First-principles data

Crystal	Case	Functional	Remark	Result
clean Rh(111) surface	band of the symmetric Rh-Si stretch of SiH bonded to three Rh (one mode per cell) at the reacting site before the step SiH3* → SiH2* + H* (earlier: SiH4 dissociates at its bond to H), simulation cell of 1.0 nm²	r²SCAN+rVV10	two H had left the Si atom beforehand, which the equation doesn't show	mean bond distance of the stretching bonds 2.281 angstrom; Cartesian IFC between the bonded atoms in the bond direction 8.6 eV/Å²
α-cristobalite SiO2(101) with 4.9 single silanols per nm²	band of the Si-O stretch of OH bonded to Hf and Si (one mode per cell) at the reacting site before the step O-HfBr3* + H → O-HfBr2* + HBr (earlier: HfBr4 binds at O-H and loses Br as HBr), 1.6 nm² cell	rev-vdW-DF2	-	mean bond distance of the stretching bonds 1.689 angstrom
InGaZnO4 (amorphous, surface OH: 6.9 nm⁻²)	band of the O-H stretch of weakly hydrogen-bonded OH bonded to Ga and In (one mode per cell) at the reacting site before the step O-Si(SiCl3)Cl2* + H2O → O-Si(SiCl3)Cl(OH)* + HCl (earlier: Si2Cl6 binds at O-H and loses Cl as HCl; SiCl3 = trichlorosilyl), simulation cell of 1.2 nm²	rev-vdW-DF2	one small patch, and a learned potential made the glass	mean bond distance of the stretching bonds 0.978 angstrom
bare α-Al2O3(0001)	band of the symmetric C-H stretch of CH3 bonded to Si (2 modes per cell) at the reacting site after the step SiMe3Cl → SiMe3* + Cl*, 1.4 nm² cell	PBEsol	other bonds also changed, which the equation doesn't show; the product may have lower forms	mean bond distance of the stretching bonds 1.104 angstrom
β-Si3N4(0001) surface terminated with 6.0 NH2 and 6.0 NH per nm²	band of the Si-N stretch of NH bonded to Ru and Si (one mode per cell) at the reacting site after the step N-H* + RuCp2 → N-Ru(C5H5)* + CpH, simulation cell of 1.5 nm²	rev-vdW-DF2	the product may have lower forms	mean bond distance of the stretching bonds 1.717 angstrom
bare Mo(110)	band of the antisymmetric Mo-C stretch of C bonded to Co, three Mo and O (mixed with the Co-C stretch of C bonded to Co, three Mo and O; the lower in wavenumber of 2 such; one mode per cell) at the reacting site after the step CoCp(CO)2 → Co(C5H5)(CO)* + CO*, 1.1 nm² cell	rev-vdW-DF2	the product may have lower forms	mean bond distance of the stretching bonds 2.236 angstrom
clean Co(0001) surface	band of the C-C stretch of CH bonded to two C (mixed with the bend of CH bonded to two C; bend of CH bonded to two C and two Co; the 3rd highest in wavenumber of 4 such; one mode per cell) at the reacting site after the step aniline → NHPh* + H* (aniline dissociates at a bond to H), simulation cell of 0.8 nm²	PBEsol	the product may have lower forms	mean bond distance of the stretching bonds 1.442 angstrom
clean Ir(111) surface	band of the C-H stretch of CH3 bonded to N (the 3rd highest in wavenumber of 3 such; one mode per cell) at the reacting site before the step NMe2* + H* → HNMe2 (earlier: HNMe2 dissociates at a bond to H), simulation cell of 1.0 nm²	PBEsol	-	mean bond distance of the stretching bonds 1.123 angstrom
clean Cu(111) surface	band of the antisymmetric Mo-Cl stretch of Cl bonded to Cu and Mo (one mode per cell) at the reacting site after the step MoO2Cl2 → MoOCl2* + O*, simulation cell of 0.9 nm²	rev-vdW-DF2	the product may have lower forms	mean bond distance of the stretching bonds 2.313 angstrom
clean (100) face of germanium with p(2×2)-ordered buckled dimers	band of the symmetric C-H stretch of CH3 bonded to Si (3 modes per cell) at the reacting site after the step SiMe3(NMe2) → SiMe3* + NMe2*, simulation cell of 1.3 nm²	rev-vdW-DF2	the product may have lower forms	mean bond distance of the stretching bonds 1.104 angstrom
HfO2 (amorphous, surface OH: 6.7 nm⁻²)	band of the O-H stretch of OH bonded to Hf (one mode per cell) at the reacting site before the step O-H* + SiMe3(NMe2) → O-SiMe3* + HNMe2, simulation cell of 1.2 nm²	PBEsol	one small patch, and a learned potential made the glass	mean bond distance of the stretching bonds 0.969 angstrom
clean Ru(0001) surface	band of the antisymmetric C-H stretch of CH3 bonded to Al (2 modes per cell) at the reacting site before the step AlMe2* → AlMe* + Me* (earlier: AlMe3 monomer dissociates at its bond to Me), simulation cell of 1.0 nm²	PBEsol	one Me had left the Al atom beforehand, which the equation doesn't show; other bonds also changed, which the equation doesn't show	mean bond distance of the stretching bonds 1.103 angstrom